Formula & Space group & Case & Theory & Remark & Result & lab value \\
\hline
Sc2PtSn & Fm-3m & - & r2SCAN & - & volume 20.1 Å³ per atom & - \\
D03 FeCo3 & - & - & r2SCAN, for the best-conducting or the mean polarisation & above a zero of ε1 at 6.75 eV that is too damped to count & energy of the lowest plasmon for the best-conducting or the mean polarisation 15.50 eV & - \\
Mg2NiIr5B2 & P4/mbm & - & r2SCAN & - & width of the hyperbolic range of photon energy 0.00 eV; chroma C* 4; lightness L* 78.8; redness a* -1; yellowness b* 4; least plasma energy over polarisations 2.05 eV & - \\
Hf2Si (dihafnium silicide) & I4/mcm & - & the Boltzmann equation for a metal (r2SCAN, scaled by Ziman's formula, with PBEsol's spin-orbit correction) & - & phonon-limited resistivity at 77 K by Ziman's formula in r2SCAN, with any correction for spin-orbit coupling 3.81 μΩ cm & - \\
hexagonal YPdAl & - & - & r2SCAN & - & volume 19.9 Å³ per atom & - \\
Sr4Cu2O7 & C2/m & temperature: 300 & derived from AMSET without the carriers' screening of phonons (r2SCAN's bands fitted to HSE06's, with spin-orbit coupling), and from the phonons' Boltzmann equation (r2SCAN+U) & - & peak figure of merit with electrons at 900 K for the lattice scaled from 300 K 0.15 & - \\
Sc3Se4 & Cmmm & - & r2SCAN & - & product of λ and the phonons' mean square energy in r2SCAN, with any correction for spin-orbit coupling 116 meV²; logarithmic mean energy of the phonons that couple 20.5 meV & - \\
MgTe (magnesium telluride) & F-43m & temperature: 300 & Boltzmann equation in PET-MAD, on a structure that the potential relaxed and DFT didn't & - & mean lattice thermal conductivity at 300 K by the Boltzmann equation in a learned potential 17.15 W/(m K); lattice thermal conductivity in its best direction at 300 K by the Boltzmann equation in a learned potential 17.15 W/(m K); lattice thermal conductivity in its worst direction at 300 K by the Boltzmann equation in a learned potential 17.15 W/(m K); ratio of the best direction's lattice thermal conductivity to the worst's at 300 K by the Boltzmann equation in a learned potential 1.00; mean lattice thermal conductivity with one isotope of each element at 300 K by the Boltzmann equation in a learned potential 17.98 W/(m K); mean width of the phonons, as a share of their frequency, at 300 K by the Boltzmann equation in a learned potential 0.87 % & - \\
CuMn3Cl8 & C2/m & - & r2SCAN+rVV10 & - & volume 21.8 Å³ per atom & - \\
Zr2ZnC & Cmcm & - & r2SCAN & - & product of λ and the phonons' mean square energy in r2SCAN, with any correction for spin-orbit coupling 348 meV²; logarithmic mean energy of the phonons that couple in r2SCAN, with any correction for spin-orbit coupling 20.4 meV & - \\
jeppeite (potassium hexatitanate) & C2/m & - & r2SCAN & - & electronic permittivity by r2SCAN 4.80 & - \\
TlHf3S6 & P-3m1 & - & r2SCAN, from the Fermi surface & - & mean plasma frequency 2.37 eV & - \\
Mg2CdZn2Te5 & I-4m2 & - & r2SCAN & - & electronic permittivity by r2SCAN 6.47 & - \\
AgAlTe2 & I-42d & - & r2SCAN & - & bulk modulus 47 GPa & - \\
NiAsO3 & P1 & - & r2SCAN+U & - & free path beyond which half of the heat is carried at 300 K by the Boltzmann equation in r2SCAN+U 41.1 nm; share of the heat-carrying phonons' scattering that is by four-phonon collisions at 300 K by the Boltzmann equation in r2SCAN+U 5.0 % & - \\
ZrGeO3 & R-3 & - & derived from AMSET without the carriers' screening of phonons (r2SCAN's bands fitted to HSE06's, with spin-orbit coupling), and from the phonons' Boltzmann equation (r2SCAN+rVV10) & - & peak figure of merit with holes at 900 K for the lattice scaled from 300 K 0.089 & - \\
Hf2Zr2O & C2/m & - & PBEsol & - & bulk modulus 137 GPa & - \\
Ba2V2O7 & P-1 & - & r2SCANh & - & static dielectric constant 10.0 & static permittivity = 7 (ceramic, microwave frequency) \\
Y2Sc2Ga2O & I4/mmm & - & Boltzmann equation in r2SCAN & without scattering by electrons; metallic, and in good metals electrons carry most of the heat; the lattice part leaves out scattering by electrons, so may be too high & ratio of the best direction's lattice thermal conductivity to the worst's at 300 K by the Boltzmann equation in r2SCAN 2.76; lattice thermal conductivity in its worst direction at 300 K by the Boltzmann equation in r2SCAN 3.91 W/(m K); mean lattice thermal conductivity in r2SCAN at 300 K 8.5 W/(m K) & - \\
ilmenite-type zinc metatitanate & - & - & r2SCAN & - & formation energy -2.65 eV per atom & formation enthalpy = -309.1 kcal/mol (298 K) \\
Ca3Sn2O7 & Cmc21 & temperature: 300 & HSE06 & - & lattice thermal conductivity along c at 300 K by the Boltzmann equation in HSE06 5.22 W/(m K) & - \\
ScGaO3 & C2/m & - & r2SCANh & - & theoretical least direct gap 5.14 eV; density 4.62 g/cm³; energy above competing phases -2 meV/atom & - \\
ErNi2Ge2 & I4/mmm & - & r2SCAN & - & density 9.13 g/cm³; energy above competing phases -37 meV/atom; states at Fermi level 0.60 per eV per atom & - \\
Zr3In2Al & P4/mmm & - & r2SCAN & - & shear modulus 58 GPa; Young's modulus 146 GPa & - \\